Relaxed structures from a DFT study of Si on Hf's site near the interface of monoclinic HfO2(001) on amorphous SiO2

They can include metastable forms and reference structures, such as a clean host or a free molecule. Learned potentials proposed many of the starting structures, and made any amorphous part.

A periodic cell (Hf49O178Si40, charge +1, net moment 1 μB), relaxed in r2SCAN:
267
Lattice="11.4649 0 0 0.1224 11.5557 0 0 0 26.6217" pbc="T T T"
O 10.494 1.824 0.118
O 0.545 4.063 0.056
O 2.89 8.627 0.09
O 7.943 8.805 0.12
O 3.448 11.305 0.095
O 1.196 6.717 0.226
O 6.156 4.144 0.321
O 2.788 2.278 0.51
O 9.637 5.276 0.529
O 0.59 9.287 0.512
O 7.449 0.232 0.634
O 5.481 6.99 0.74
Hf 5.679 11.373 0.671
Hf 3.571 6.76 0.921
Hf 10 8.988 0.98
Hf 0.786 2.208 1.222
Hf 7.764 4.468 1.259
Hf 9.126 0.759 1.408
Hf 4.717 3.169 1.375
Hf 0.132 5.561 1.585
Hf 2.401 10.07 1.552
Hf 6.825 7.97 1.687
O 1.187 0.284 1.786
O 8.304 2.66 1.834
O 3.608 4.89 1.762
O 5.85 9.704 1.903
O 10.634 7.332 2.027
O 5.461 1.426 2.366
O 10.126 10.662 2.419
O 0.899 3.749 2.541
O 7.744 6.14 2.486
O 3.277 8.314 2.575
O 10.811 1.719 2.75
O 8.612 8.641 2.74
O 6.288 3.997 2.843
O 3.845 10.929 2.793
O 1.639 6.231 2.881
O 3.518 2.819 3.214
O 10.301 5.08 3.231
O 8.131 0.524 3.299
O 1.235 9.696 3.281
O 5.872 7.542 3.505
Hf 7.136 2.263 3.69
Hf 2.612 4.583 3.704
Hf 9.486 6.935 3.72
Hf 0.32 11.52 3.654
Hf 4.822 9.311 3.754
Hf 3.968 1.027 4.015
Hf 10.845 3.326 4.149
Hf 1.764 7.903 4.145
Hf 8.655 10.27 4.105
Hf 6.302 5.657 4.185
O 1.928 0.74 4.417
O 8.843 2.999 4.539
O 4.306 5.353 4.512
O 6.643 9.985 4.482
O 11.217 7.506 4.607
O 5.855 1.272 5.043
O 1.282 3.612 5.084
O 8.205 5.895 5.149
O 10.533 10.512 5.066
O 3.636 8.213 5.179
O 11.136 1.433 5.346
O 6.589 3.744 5.408
O 8.929 8.347 5.398
O 4.359 10.687 5.368
O 2.06 6.053 5.497
O 3.581 2.026 5.881
O 1.348 8.959 5.942
O 10.478 4.373 5.976
O 8.265 11.26 5.952
O 5.942 6.548 6.087
Hf 1.587 1.693 6.265
Hf 6.267 10.918 6.31
Hf 8.461 4.025 6.365
Hf 3.928 6.292 6.424
Hf 10.833 8.59 6.355
Hf 9.887 0.387 6.715
Hf 5.309 2.692 6.709
Hf 3.103 9.619 6.744
Hf 0.74 5.041 6.794
Hf 7.691 7.305 6.809
O 6.68 9.069 7.138
O 2.149 11.418 7.089
O 8.974 2.221 7.175
O 4.329 4.462 7.169
O 11.33 6.849 7.305
O 6.22 1.003 7.674
O 1.603 3.335 7.652
O 10.858 10.245 7.669
O 8.547 5.615 7.832
O 3.97 7.919 7.8
O 0.092 1.237 7.944
O 6.984 3.59 8.024
O 9.323 8.158 8.043
O 4.763 10.472 7.955
O 2.444 5.845 8.19
O 8.826 0.072 8.545
O 4.238 2.322 8.5
O 1.96 9.239 8.533
O 11.136 4.677 8.675
O 6.607 6.977 8.736
Hf 7.897 1.843 8.928
Hf 1.052 11.069 8.894
Hf 3.276 4.059 9.003
Hf 5.638 8.753 8.958
Hf 10.219 6.49 9.102
Hf 4.674 0.536 9.306
Hf 0.166 2.824 9.315
Hf 2.406 7.527 9.436
Hf 9.342 9.8 9.362
Hf 7.062 5.154 9.476
O 7.357 9.528 9.721
O 2.697 0.067 9.766
O 9.653 2.437 9.931
O 4.994 4.802 9.901
O 0.498 7.079 10.003
O 2.056 2.819 10.077
O 11.22 10.062 10.241
O 6.54 0.814 10.274
O 0.401 0.897 10.528
O 8.949 5.367 10.498
O 4.224 7.562 10.505
O 5.12 10.133 10.533
O 7.322 3.258 10.553
O 9.621 7.934 10.706
O 2.548 5.143 11.001
O 4.275 1.6 11.074
O 2.03 8.91 11.109
O 8.923 10.971 11.137
O 0.064 3.711 11.319
Hf 2.239 1.195 11.497
O 6.66 6.073 11.533
Hf 9.24 3.583 11.629
Hf 7.027 10.469 11.608
Hf 4.658 5.828 11.666
Hf 11.505 8.354 11.711
Hf 6.075 2.203 11.807
Hf 10.562 0.005 11.869
Si 1.465 4.32 11.968
Hf 3.801 9.581 11.975
Hf 8.373 7.029 12.315
O 7.492 8.743 12.351
O 4.92 3.838 12.532
O 2.978 11.216 12.48
O 2.401 3.058 12.718
O 1.678 7.524 12.74
O 9.599 1.674 12.829
O 10.897 9.875 12.772
O 7.173 0.757 12.882
O 7.609 3.162 13.027
O 5.445 10.64 13.038
O 9.696 4.734 13.15
O 10.538 7.046 13.056
O 0.635 0.711 13.16
O 0.893 5.131 13.256
O 3.612 5.817 13.423
O 4.103 8.268 13.4
Si 3.858 3.115 13.536
O 4.6 1.617 13.619
Si 8.203 1.785 13.674
Si 10.885 5.606 13.796
Si 2.938 7.222 13.793
Si 4.951 0.085 14.255
O 8.114 6.854 14.268
O 1.537 9.924 14.367
Si 0.801 11.393 14.524
O 3.643 3.541 15.034
O 3.909 10.989 15.118
O 10.76 11.126 15.126
O 8.133 1.781 15.289
O 2.304 7.517 15.26
O 6.092 0.328 15.353
O 10.904 5.419 15.403
O 8.973 9.086 15.422
O 1.551 0.569 15.702
Si 8.303 7.608 15.673
Si 1.563 8.912 15.652
O 11.476 8.717 16.019
Si 10.284 9.825 15.999
Si 6.797 1.478 16.225
O 5.864 2.816 16.324
Si 2.889 11.231 16.337
Si 4.477 3.676 16.42
O 6.894 7.784 16.421
O 4.686 5.261 16.609
O 9.194 6.771 16.75
O 2.345 9.764 16.806
Si 10.486 5.834 16.934
O 3.492 0.474 17.524
O 10.02 10.329 17.493
O 3.484 3.119 17.553
O 0.26 6.647 17.562
O 4.651 7.793 17.583
O 7.106 0.89 17.695
Si 6.181 8.347 17.743
Si 4.25 6.235 17.837
O 6.445 9.932 17.779
O 10.197 4.659 18.064
O 2.698 6.1 18.167
Si 3.099 1.798 18.387
O 1.527 1.721 18.698
Si 7.005 11.151 18.689
Si 1.266 6.428 18.797
O 5.1 5.67 19.089
Si 10.007 10.638 19.067
O 6.702 7.751 19.175
O 10.764 0.394 19.372
O 8.428 10.841 19.423
Si 10.774 4.4 19.599
O 3.996 1.828 19.712
O 0.717 5.201 19.695
O 1.328 7.768 19.67
Si 0.39 1.486 19.831
O 5.846 11.371 19.792
O 11.031 2.856 19.949
O 10.709 9.427 19.897
Si 6.181 6.449 19.988
O 7.406 5.464 20.28
Si 0.688 8.973 20.499
O 1.78 10.18 20.46
Si 4.807 0.813 20.668
O 9.812 4.897 20.81
O 1.149 1.039 21.214
O 5.436 6.788 21.4
O 3.653 0.045 21.546
O 5.895 1.673 21.49
Si 8.366 5.014 21.495
Si 2.173 11.28 21.596
O 5.243 4.156 21.933
O 7.783 3.594 22.1
O 0.505 8.529 22.053
Si 6.287 2.981 22.336
Si 5.047 5.665 22.501
O 8.342 6.18 22.652
O 1.707 10.635 23.038
O 3.564 5.783 23.077
Si 0.747 9.348 23.422
O 6.031 5.809 23.781
O 6.08 2.466 23.875
Si 7.424 6.575 23.947
O 10.785 9.806 24.008
O 7.138 8.135 24.245
O 10.108 0.693 24.353
O 11.24 2.969 24.42
O 1.734 4.642 24.362
Si 3.246 5.147 24.538
O 8.275 10.393 24.523
O 3.544 1.413 24.583
O 1.348 8.394 24.59
O 10.742 5.491 24.765
Si 9.798 10.758 24.831
Si 4.833 2.407 24.884
O 4.17 3.87 24.942
Si 0.354 4.338 25.065
Si 11.089 1.6 25.212
O 8.162 5.987 25.273
Si 7.277 9.37 25.297
O 1.127 1.055 25.678
O 3.467 6.208 25.683
O 5.94 10.148 25.728
Si 9.69 6.184 25.77
Si 2.767 1.075 25.969
O 10.146 7.693 26.021
Si 1.39 8.196 26.188
O 5.235 1.804 26.361
O 9.964 10.756 26.454

A periodic cell (Hf49O178Si40, charge +1, net moment 1 μB), relaxed in r2SCAN:
267
Lattice="11.4649 0 0 0.1224 11.5557 0 0 0 26.6217" pbc="T T T"
O 10.498 1.831 0.133
O 0.546 4.074 0.079
O 2.882 8.64 0.106
O 7.933 8.805 0.112
O 3.447 11.317 0.103
O 1.188 6.726 0.233
O 6.153 4.154 0.325
O 2.79 2.29 0.527
O 9.636 5.292 0.533
O 0.586 9.3 0.536
O 7.454 0.23 0.645
Hf 5.683 11.381 0.66
O 5.46 6.99 0.766
Hf 3.546 6.768 0.943
Hf 9.988 9.005 0.984
Hf 0.786 2.226 1.245
Hf 7.759 4.481 1.263
Hf 9.124 0.778 1.42
Hf 4.717 3.181 1.389
Hf 0.124 5.576 1.6
Hf 2.399 10.09 1.565
Hf 6.811 7.985 1.685
O 1.183 0.304 1.801
O 8.299 2.675 1.83
O 3.596 4.893 1.771
O 5.825 9.716 1.892
O 10.621 7.345 2.025
O 5.459 1.442 2.377
O 10.125 10.681 2.428
O 7.742 6.158 2.488
O 0.899 3.765 2.575
O 3.271 8.339 2.586
O 8.6 8.666 2.733
O 10.807 1.742 2.767
O 6.286 4.016 2.845
O 3.835 10.957 2.807
O 1.65 6.262 2.859
O 3.524 2.844 3.246
O 8.136 0.552 3.31
O 10.313 5.107 3.259
O 1.241 9.729 3.309
O 5.875 7.572 3.513
Hf 7.124 2.281 3.699
Hf 2.603 4.608 3.712
Hf 9.475 6.961 3.721
Hf 0.32 11.547 3.674
Hf 4.814 9.337 3.756
Hf 3.959 1.047 4.037
Hf 1.751 7.921 4.149
Hf 8.652 10.29 4.107
Hf 10.836 3.343 4.179
Hf 6.306 5.68 4.184
O 1.921 0.786 4.434
O 8.831 3.043 4.528
O 4.305 5.382 4.498
O 6.631 10.036 4.461
O 11.206 7.555 4.59
O 5.842 1.306 5.054
O 1.292 3.62 5.146
O 8.207 5.915 5.149
O 10.53 10.533 5.078
O 3.626 8.235 5.183
O 11.128 1.454 5.363
O 6.57 3.776 5.414
O 2.036 6.054 5.446
O 8.92 8.375 5.386
O 4.343 10.706 5.372
O 3.575 2.045 5.933
O 8.254 11.285 5.949
O 10.481 4.351 6.018
O 1.347 8.935 5.987
O 5.94 6.579 6.075
Hf 1.577 1.728 6.298
Hf 6.253 10.956 6.295
Hf 8.45 4.055 6.371
Hf 3.912 6.356 6.376
Hf 10.822 8.601 6.359
Hf 9.871 0.408 6.718
Hf 5.286 2.762 6.739
Hf 0.759 5.037 6.821
Hf 7.681 7.337 6.807
Hf 3.092 9.64 6.772
O 8.931 2.225 7.14
O 6.678 9.109 7.098
O 2.103 11.427 7.062
O 4.342 4.548 7.19
O 11.277 6.819 7.258
O 6.17 1.054 7.676
O 10.861 10.267 7.681
O 1.63 3.32 7.796
O 8.562 5.645 7.826
O 3.984 7.93 7.797
O 4.756 10.52 7.946
O 0.059 1.28 7.968
O 6.989 3.629 8.021
O 9.331 8.199 8.032
O 2.402 5.904 8.051
O 8.808 0.096 8.541
O 4.229 2.449 8.586
O 2.032 9.309 8.609
O 11.137 4.689 8.736
O 6.654 7.043 8.721
Hf 7.863 1.875 8.905
Hf 1.053 11.085 8.882
Hf 3.325 4.266 9.026
Hf 5.654 8.818 8.951
Hf 10.215 6.519 9.094
Hf 4.676 0.604 9.274
Hf 0.093 2.832 9.359
Hf 9.361 9.83 9.36
Hf 7.078 5.215 9.486
Hf 2.498 7.469 9.466
O 2.679 0.252 9.676
O 7.37 9.594 9.704
O 9.586 2.475 9.864
O 5.097 4.852 9.897
O 0.496 7.152 9.936
O 6.531 0.872 10.274
O 11.25 10.102 10.255
O 4.434 7.811 10.441
O 0.465 0.945 10.546
O 1.9 3.398 10.474
O 8.978 5.382 10.515
O 5.136 10.278 10.516
O 7.29 3.289 10.565
O 2.887 5.723 10.627
O 9.619 7.974 10.691
O 4.237 1.616 11.084
O 8.944 10.998 11.143
O 2.106 8.787 11.161
O 11.245 3.372 11.473
O 6.687 6.107 11.51
Hf 2.315 1.065 11.551
Hf 9.141 3.57 11.649
Hf 7.039 10.522 11.586
Hf 4.625 5.932 11.691
Hf 11.528 8.342 11.691
Hf 6.04 2.24 11.806
Hf 10.592 0.006 11.879
Hf 3.965 9.425 11.928
Si 1.24 3.901 11.971
Hf 8.351 7.062 12.278
O 7.443 8.776 12.312
O 2.93 11.007 12.351
O 4.864 3.852 12.494
O 9.544 1.619 12.847
O 2.33 2.93 12.838
O 1.62 7.514 12.819
O 10.917 9.866 12.764
O 7.1 0.736 12.895
O 0.807 5.039 13.021
O 10.526 7.019 13.005
O 7.55 3.123 13.067
O 4.206 7.789 13.102
O 5.41 10.569 13.076
O 0.668 0.677 13.188
O 9.605 4.728 13.167
O 3.4 5.542 13.402
O 4.565 1.617 13.591
Si 3.824 3.166 13.556
Si 8.158 1.737 13.689
Si 10.858 5.57 13.71
Si 2.893 7.023 13.747
Si 4.941 0.096 14.244
O 8.072 6.865 14.227
O 1.577 9.905 14.367
Si 0.812 11.353 14.55
O 3.667 3.47 15.09
O 3.878 11.007 15.084
O 10.779 11.063 15.148
O 2.453 7.515 15.233
O 8.129 1.73 15.303
O 11.01 5.382 15.317
O 6.054 0.336 15.37
O 9.026 9.017 15.423
Si 1.638 8.876 15.63
O 1.532 0.537 15.745
Si 8.322 7.556 15.65
O 11.55 8.648 15.988
Si 10.339 9.742 16.006
Si 6.796 1.46 16.248
Si 2.9 11.22 16.344
O 5.904 2.821 16.366
Si 4.509 3.662 16.457
O 6.946 7.747 16.452
O 4.698 5.255 16.601
O 9.227 6.655 16.662
O 2.397 9.731 16.799
Si 10.541 5.757 16.86
O 3.524 0.468 17.515
O 0.284 6.59 17.518
O 10.077 10.207 17.512
O 3.529 3.12 17.607
O 4.678 7.784 17.572
O 7.111 0.866 17.712
Si 4.265 6.232 17.829
Si 6.209 8.327 17.752
O 6.465 9.914 17.778
O 10.25 4.583 17.994
O 2.713 6.104 18.16
Si 3.13 1.779 18.401
O 1.555 1.7 18.689
Si 7.025 11.123 18.7
Si 1.268 6.398 18.777
O 5.106 5.661 19.081
Si 10.036 10.592 19.069
O 6.709 7.742 19.194
O 10.798 0.355 19.329
O 8.457 10.815 19.409
Si 10.786 4.353 19.555
O 4.016 1.783 19.73
O 0.724 5.161 19.664
O 1.296 7.733 19.657
Si 0.411 1.45 19.811
O 5.876 11.334 19.816
O 11.043 2.814 19.93
Si 6.18 6.435 19.993
O 10.714 9.41 19.953
O 7.4 5.442 20.275
Si 0.699 8.936 20.519
O 1.805 10.131 20.468
Si 4.831 0.775 20.689
O 9.805 4.862 20.748
O 1.165 0.999 21.194
O 5.431 6.771 21.4
O 5.909 1.649 21.507
Si 8.376 4.992 21.475
O 3.671 0.006 21.558
Si 2.19 11.245 21.594
O 5.247 4.139 21.94
O 7.792 3.578 22.093
O 0.532 8.492 22.073
Si 6.296 2.967 22.344
Si 5.054 5.65 22.508
O 8.364 6.164 22.629
O 1.714 10.62 23.039
O 3.576 5.778 23.093
Si 0.75 9.339 23.431
O 6.056 5.802 23.772
O 6.089 2.463 23.886
Si 7.448 6.574 23.927
O 10.785 9.813 23.994
O 7.155 8.135 24.226
O 10.116 0.701 24.36
O 11.233 2.984 24.442
O 1.749 4.627 24.384
O 8.28 10.398 24.517
O 3.546 1.429 24.596
Si 3.255 5.151 24.559
O 1.343 8.4 24.61
O 10.766 5.511 24.78
Si 9.804 10.763 24.829
Si 4.842 2.416 24.896
O 4.191 3.882 24.957
Si 0.363 4.346 25.085
Si 11.091 1.609 25.227
O 8.182 5.992 25.255
Si 7.28 9.371 25.284
O 1.13 1.068 25.687
O 3.463 6.217 25.7
O 5.945 10.156 25.714
Si 9.701 6.201 25.775
Si 2.767 1.09 25.982
O 10.147 7.713 26.023
Si 1.381 8.21 26.208
O 5.241 1.811 26.372
O 9.966 10.761 26.451

A periodic cell (Hf49O178Si40, charge +2), relaxed in r2SCAN:
267
Lattice="11.4649 0 0 0.1224 11.5557 0 0 0 26.6217" pbc="T T T"
O 10.494 1.822 0.113
O 0.55 4.058 0.054
O 2.898 8.62 0.099
O 7.948 8.804 0.12
O 3.448 11.294 0.1
O 1.203 6.713 0.224
O 6.152 4.133 0.312
O 2.795 2.266 0.517
O 9.651 5.272 0.538
O 0.6 9.283 0.517
O 7.454 0.225 0.64
Hf 5.684 11.366 0.656
O 5.489 6.971 0.76
Hf 3.575 6.752 0.92
Hf 10.007 8.985 0.972
Hf 0.789 2.205 1.213
Hf 7.762 4.469 1.242
Hf 9.133 0.757 1.399
Hf 4.717 3.162 1.365
Hf 0.142 5.559 1.577
Hf 2.408 10.065 1.555
Hf 6.833 7.972 1.681
O 1.188 0.276 1.789
O 8.304 2.661 1.824
O 3.602 4.88 1.762
O 5.845 9.698 1.9
O 10.645 7.333 2.028
O 5.469 1.428 2.368
O 10.137 10.662 2.425
O 0.91 3.747 2.539
O 7.756 6.139 2.482
O 3.285 8.312 2.59
O 10.817 1.722 2.744
O 8.62 8.643 2.738
O 6.295 4.004 2.833
O 3.85 10.93 2.799
O 1.646 6.237 2.885
O 3.534 2.82 3.23
O 10.319 5.084 3.237
O 8.145 0.526 3.301
O 1.252 9.697 3.311
O 5.894 7.55 3.516
Hf 0.327 11.518 3.647
Hf 7.141 2.262 3.668
Hf 2.622 4.583 3.695
Hf 9.498 6.936 3.707
Hf 4.828 9.308 3.75
Hf 3.974 1.023 4.011
Hf 10.856 3.324 4.135
Hf 8.669 10.271 4.098
Hf 6.315 5.659 4.168
Hf 1.775 7.896 4.155
O 1.934 0.75 4.414
O 8.849 3.005 4.527
O 4.316 5.371 4.498
O 6.653 10.002 4.472
O 11.226 7.518 4.609
O 5.863 1.268 5.043
O 1.291 3.602 5.087
O 8.216 5.894 5.145
O 10.55 10.501 5.078
O 3.651 8.206 5.197
O 11.139 1.429 5.34
O 6.592 3.745 5.395
O 8.933 8.347 5.394
O 4.358 10.671 5.375
O 2.067 6.044 5.494
O 3.592 1.997 5.906
O 10.486 4.37 5.972
O 1.372 8.908 6.013
O 8.281 11.26 5.954
O 5.959 6.541 6.093
Hf 1.593 1.684 6.255
Hf 8.47 4.028 6.338
Hf 6.278 10.934 6.287
Hf 3.945 6.303 6.403
Hf 10.84 8.59 6.352
Hf 9.904 0.39 6.704
Hf 5.321 2.7 6.693
Hf 0.745 5.033 6.773
Hf 7.706 7.309 6.79
Hf 3.126 9.61 6.766
O 4.316 4.461 7.143
O 6.689 9.074 7.123
O 2.117 11.374 7.067
O 8.985 2.225 7.163
O 11.324 6.835 7.297
O 6.237 1.013 7.671
O 1.617 3.338 7.655
O 10.881 10.244 7.688
O 8.558 5.625 7.826
O 3.992 7.903 7.829
O 0.105 1.249 7.939
O 4.779 10.486 7.941
O 6.996 3.604 8.008
O 9.34 8.169 8.044
O 2.442 5.859 8.186
O 8.854 0.089 8.543
O 4.286 2.353 8.515
O 11.149 4.684 8.676
O 2.058 9.253 8.714
O 6.628 6.997 8.751
Hf 7.913 1.858 8.909
Hf 5.675 8.779 8.927
Hf 1.07 11.078 8.892
Hf 3.278 4.053 8.972
Hf 10.227 6.486 9.079
Hf 4.701 0.549 9.283
Hf 0.174 2.829 9.308
Hf 9.379 9.825 9.341
Hf 7.08 5.16 9.444
Hf 2.423 7.453 9.459
O 2.706 0.186 9.668
O 7.395 9.572 9.689
O 9.661 2.448 9.93
O 4.99 4.834 9.87
O 0.483 7.138 10.008
O 2.061 2.849 10.094
O 6.568 0.835 10.273
O 11.265 10.05 10.274
O 0.415 0.909 10.527
O 7.322 3.279 10.54
O 8.95 5.377 10.486
O 5.166 10.166 10.498
O 4.216 7.616 10.594
O 9.575 7.949 10.722
O 2.538 5.187 10.968
O 4.295 1.58 11.084
O 8.957 10.992 11.124
O 0.055 3.731 11.313
Hf 2.269 1.2 11.47
O 6.654 6.059 11.541
Hf 9.244 3.603 11.617
Hf 4.669 5.799 11.641
O 2.038 8.595 11.55
Hf 7.069 10.514 11.566
Hf 11.344 8.364 11.729
Hf 6.092 2.221 11.795
Hf 10.584 0.044 11.886
Si 1.459 4.346 11.941
Hf 3.981 9.551 12.021
O 2.863 11.05 12.249
Hf 8.31 7.04 12.333
O 7.405 8.75 12.314
O 4.912 3.836 12.523
O 1.737 7.528 12.536
O 2.389 3.089 12.704
O 9.604 1.685 12.837
O 10.826 9.896 12.792
O 7.172 0.77 12.883
O 7.614 3.172 13.02
O 5.433 10.678 13.029
O 9.698 4.748 13.143
O 10.503 7.073 13.104
O 0.665 0.707 13.178
O 0.896 5.21 13.208
O 3.599 5.834 13.392
Si 3.84 3.126 13.532
O 4.073 8.316 13.543
O 4.538 1.609 13.611
Si 8.205 1.798 13.68
Si 10.881 5.615 13.802
Si 2.951 7.221 13.809
Si 4.938 0.111 14.27
O 8.059 6.88 14.27
O 1.477 9.899 14.349
Si 0.772 11.382 14.541
O 3.646 3.575 15.021
O 3.864 10.997 15.065
O 10.719 11.144 15.12
O 2.124 7.455 15.168
O 8.12 1.784 15.292
O 6.073 0.337 15.362
O 10.914 5.402 15.4
O 8.932 9.104 15.427
Si 1.496 8.891 15.636
O 1.518 0.516 15.74
Si 8.282 7.619 15.686
Si 10.232 9.858 16.015
O 11.423 8.749 16.054
Si 6.79 1.485 16.24
O 5.852 2.818 16.319
Si 2.88 11.184 16.333
Si 4.462 3.672 16.426
O 6.883 7.769 16.448
O 4.672 5.252 16.636
O 9.205 6.774 16.723
O 2.37 9.69 16.756
Si 10.492 5.834 16.933
O 3.49 0.422 17.516
O 3.455 3.07 17.519
O 0.273 6.648 17.543
O 9.97 10.377 17.499
O 4.64 7.787 17.596
O 7.093 0.888 17.703
Si 6.167 8.348 17.764
O 6.434 9.934 17.776
Si 4.248 6.23 17.867
O 10.194 4.672 18.065
O 2.695 6.094 18.183
Si 3.085 1.754 18.373
O 1.515 1.662 18.685
Si 6.987 11.146 18.701
Si 1.261 6.441 18.799
O 5.103 5.672 19.113
Si 9.98 10.649 19.085
O 6.691 7.764 19.197
O 10.733 0.403 19.402
O 8.401 10.838 19.446
Si 10.772 4.408 19.602
O 3.985 1.811 19.692
O 0.703 5.226 19.703
O 1.322 7.791 19.651
Si 0.383 1.48 19.834
O 5.821 11.357 19.794
O 11.051 2.865 19.928
O 10.695 9.427 19.885
Si 6.184 6.457 20.012
O 7.414 5.478 20.295
Si 0.676 8.984 20.495
O 1.761 10.197 20.459
Si 4.792 0.81 20.668
O 9.811 4.884 20.818
O 1.14 1.051 21.222
O 5.441 6.795 21.423
O 5.884 1.676 21.475
Si 8.367 5.006 21.507
O 3.639 0.053 21.553
Si 2.16 11.289 21.602
O 5.243 4.158 21.935
O 0.499 8.532 22.047
O 7.78 3.583 22.097
Si 6.282 2.976 22.33
Si 5.05 5.663 22.513
O 8.351 6.159 22.676
O 1.697 10.637 23.041
O 3.566 5.781 23.084
Si 0.745 9.344 23.421
O 6.031 5.795 23.797
O 6.074 2.454 23.868
Si 7.425 6.559 23.963
O 10.784 9.79 24.017
O 10.115 0.684 24.349
O 7.146 8.122 24.25
O 11.245 2.964 24.415
O 1.734 4.645 24.364
Si 3.248 5.138 24.541
O 8.276 10.391 24.524
O 3.542 1.399 24.584
O 1.356 8.393 24.589
O 10.738 5.483 24.766
Si 9.801 10.752 24.828
Si 4.832 2.396 24.878
O 4.165 3.856 24.947
Si 0.354 4.333 25.061
Si 11.092 1.595 25.207
O 8.157 5.977 25.3
Si 7.282 9.363 25.292
O 1.129 1.054 25.688
O 3.477 6.197 25.69
O 5.943 10.138 25.725
Si 9.693 6.177 25.776
Si 2.769 1.065 25.971
O 10.15 7.686 26.026
Si 1.398 8.194 26.186
O 5.236 1.791 26.357
O 9.968 10.755 26.455
